gas-phase dissociative attachment (e + CH₂ClCH₂Cl → Cl + CH₂ClCH₂⁻, anion made up of weakly associated fragments), parent molecule: 1,2-dichloroethane by CCSD(T)//ωB97X-D3(BJ) (remark: not checked against measurements) -> thermochemical threshold energy at 0 K 0.53 eV
p(2×1)-O/Mo(110) (0.5 ML, threefold hollow), surface Mo atom (bonded to O and 10 Mo, and to N of the adsorbate; 1.0 Å below the adsorbate-free surface's top heavy atom) beside intact adsorbed BuNH2, adsorbate coverage of 0.89 per nm² by PBEsol ΔSCF on r²SCAN+rVV10 geometries (remark: its lab check passed, but had no case like this) -> core-level Mo 3d5/2 binding energy (from the Fermi level, calibrated to one measured line) 228.09 eV, core-level Mo 3d5/2 binding-energy shift (relative to the substrate's own line) 0.19 eV
gas-phase reaction PH2(SiH3) → PH + SiH4 by r²SCAN-D4//PBE0-D3(BJ) (remark: not checked against measurements) -> reaction enthalpy at 298 K 234.5 kJ/mol
N at the coincidence interface of Ir(111) with Ti-terminated TiN(111), most stable interstitial site, one solute atom per 1.02 nm², matched at 16:13 surface cells, rotated by 13.9°, TiN strained by 0.8% and 0.8% by r2SCAN (remark: not checked against measurements; an idealized interface, with no sites tried inside the TiN) -> segregation energy from an interstitial site in bulk Ir (negative if bound) -2.58 eV
indium zinc oxide (amorphous, 1 In per 1 Zn), Zn atom (bonded to 4 O; 3.01 Å from the defect) at interstitial H (charge +1; as a hydroxyl; nearest metals Zn at 2.5 Å, In at 2.6 Å, In at 2.6 Å, Zn at 2.6 Å and Zn at 2.9 Å) by HSE06 on r²SCAN geometries (remark: such values missed their lab check; a learned potential made the glass; includes a lasting rearrangement of the glass) -> quadrupole coupling C_Q of ⁶⁷Zn 32.6 MHz
adsorbate-free Ru(0001) compared to AlN(0001) with its top-layer Al atoms fully covered by NH₂ and NH₃ in a 3:1 ratio, initial uptake of tricarbonyl(trimethylenemethane)ruthenium after the inhibitor bis(dimethylamino)dimethylsilane (100 Pa; a layer with a one-molecule gap in each cell wherever it stays), precursor pressure of 10 Pa by transition-state theory on rev-vdW-DF2//r²SCAN+rVV10 (no better than guessing on published processes) (remark: this method missed its lab check on sticking probabilities; first steps on ideal surfaces, not a film's selectivity; this approach missed its lab check on selectivity; uptake on AlN may be too low; uptake on Ru(0001) may be too high) -> log10 of the uptake rate on Ru(0001) over that on AlN (150 °C) 20.4, log10 of the uptake rate on Ru(0001) over that on AlN (250 °C) 17.3, log10 of the uptake rate on Ru(0001) over that on AlN (350 °C) 15.1
barium hafnium oxide (Ba₄Hf₃O₁₀) (#139) by LDA (remark: this method missed its lab check; its symmetry isn't settled) -> theoretical band gap 3.54 eV
methylated a-SiO₂ (SiOCH model) with 2.8 Si-CH₃ and 1.4 OH per nm², reaction O-H* + Ru(chd)(CO)3 → O-Ru(CO)3(chd·H)* (Ru(chd)(CO)3 = tricarbonyl(1,3-cyclohexadiene)ruthenium) at a full inhibitor layer of butylphosphonic acid (bound by BuPO3H2 + OH* → PC4H10O3* + H2O; 0.7 per nm²), in-plane cell area 1.45 nm² by optB88-vdW//r²SCAN+rVV10 (remark: not checked against measurements; a higher saddle may lie on the way; an unconfirmed saddle; one patch of a glass that a learned potential made; the slab may have a lower form) -> transition-state energy (relative to the separated reactants) 2.25 eV, activation barrier (from the adsorbed state) 3.14 eV, shift of the transition-state energy by the inhibitor (inhibited less uninhibited surface, each at its best site) 1.88 eV